DFT results

Crystal, Symmetry, System, Method, Remark, Result
MgO, Fm-3m, "Fe on Mg's site, net spin 5 μB at charge +1 and 4 μB at charge 0", DD-r2SCAN, -, ΔQ in the one-dimensional configuration coordinate diagram (+1/0) 1.15 amu^½ Å; largest atomic displacement between the +1 and 0 charge states 0.12 Å
H interstitial near the Ge(001) interface with GeO2, -, "5.0 Å into the amorphous GeO2 from interface 1, bonded to 1 O at charge +1, bonded to 1 O at charge -1", HSE06, "one site in one model; includes a wider rearrangement of the stack; the H stays a proton, with its electrons on the stack's own atoms; not converged with the cell's size; its depth differs with its charge; this method missed its lab check; includes rebonding", ΔQ = (Σ m_i ΔR_i²)^½ between charge states +1 and -1 15.5 amu^½ Å
cubic C (carbon), Fd-3m, "Na_C, net spin 3 μB at charge 0 and 2 μB at charge -1", HISS, the spin is unsure, ΔQ in the one-dimensional configuration coordinate diagram (0/-1) 1.23 amu^½ Å; largest atomic displacement between the 0 and -1 charge states 0.22 Å
diamond cubic silicon, Fd-3m, "Ge_Si-Si_i associate, net spin 0 μB at charge +2 and 1 μB at charge +1", r2SCAN, one charge is never the lowest (negative U), ΔQ in the one-dimensional configuration coordinate diagram (+2/+1) 2.86 amu^½ Å; largest atomic displacement between the +2 and +1 charge states 0.47 Å
zircon (ZrSiO4), -, "N_O, net spin 1 μB at charge +2 and 0 μB at charge +1, in a metastable form at charge +1", r2SCAN, one charge is never the lowest (negative U); the same atoms are lower as another defect, ΔQ in the one-dimensional configuration coordinate diagram (+2/+1) 1.77 amu^½ Å; largest atomic displacement between the +2 and +1 charge states 0.12 Å
As vacancy in the interfacial region between Al2O3 and the Ga-terminated GaAs(001) substrate, -, "1.7 Å into the GaAs from interface 1, the upper cation-terminated (001) face of GaAs against Al2O3, at a site bonded to 4 Ga", HSE06, one site in one model; the defect moves or rebonds away from this site; includes a wider rearrangement of the stack; not converged with the cell's size; this method missed its lab check; includes rebonding, ΔQ = (Σ m_i ΔR_i²)^½ between charge states -1 and -3 26.4 amu^½ Å
4H-silicon carbide, -, "P_C-Ti_Si associate, on the quasi-cubic site of C and the quasi-cubic site of Si, net spin 0 μB at charge +1 and 1 μB at charge 0", r2SCAN, -, ΔQ in the one-dimensional configuration coordinate diagram (+1/0) 0.76 amu^½ Å; largest atomic displacement between the +1 and 0 charge states 0.08 Å
tetragonal strontium titanate, -, "Ag_Ti, net spin 2 μB at charge -1 and 1 μB at charge -2", DD-r2SCAN, depends on the cell's size; may include a distortion of the host itself, ΔQ in the one-dimensional configuration coordinate diagram (-1/-2) 4.09 amu^½ Å; largest atomic displacement between the -1 and -2 charge states 0.26 Å